According to r2SCAN+rVV10, PuSBr (Pmmn) has a volume of 30.1 Å³/atom.
At the r2SCAN meta-GGA level, rhombohedral TlGaF6 (R-3, #148) shows a net magnetic moment of 0.00 μB/atom.
At the r2SCAN meta-GGA level, cubic RhAsS (P213, #198) shows a net magnetic moment of 0.00 μB/atom.
At the r2SCAN meta-GGA level, tetragonal Li4TeO5 (I4/m, #87) shows a shear modulus of 56.4 GPa and a Young's modulus of 133 GPa.
According to r2SCAN meta-GGA, TaV3B8 (P6/mmm) has a formation energy of -0.75 eV/atom.
According to a learned potential, on a structure that the potential relaxed and DFT didn't, cubic Sc2RuSn (Fm-3m, #225) has a volume by a learned potential, on a structure that it relaxed and DFT didn't of 18.76 Å³ per atom, a formation energy by a learned potential, on a structure that it relaxed and DFT didn't of -0.572 eV per atom and an energy above rivals by a learned potential, on a structure that it relaxed and DFT didn't of 105 meV per atom.
At the r2SCAN meta-GGA level, monoclinic TlICl4 (C2/c, #15) shows a density of 3.82 g/cm³, an energy above competing phases of 19 meV/atom and a cohesive energy of 2.06 eV/atom.
At the r2SCAN meta-GGA level, C15 YPt2 shows a net magnetic moment of 0.00 μB/atom.
According to r2SCAN meta-GGA, MgSb2O6 (P42/mnm) has a density of 5.99 g/cm³, an energy above competing phases of -145 meV/atom and a cohesive energy of 4.60 eV/atom. When it is measured, the density is 5.7 g/cm³ (bystromite).
At the DFT (PBE) level, hexagonal WC (P-6m2) shows a density of 15.45 g/cm³, an energy above competing phases of -123 meV/atom, a cohesive energy of 8.27 eV/atom and a states at Fermi level of 0.15 per eV per atom. As measured, it has a density of 15630 kg/m³ (298 K) and a cohesive energy of 376 kcal/mol.
At the r2SCAN meta-GGA level, trigonal ZnBe5N4 (P-3m1, #164) shows a volume of 7.5 Å³/atom.
At the DFT (PBE) level, tetragonal CsHoTe2 (I-42d, #122) shows a formation energy of -1.21 eV/atom.